Q: What does r²SCAN give for YLa3N4 (space group P4/mmm)?
A: The density is 6.57 g/cm³ and the cohesive energy is 5.97 eV/atom.

Q: What does r²SCAN give for OsB (space group I4/mmm)?
A: The net moment is 0.00 μB per atom.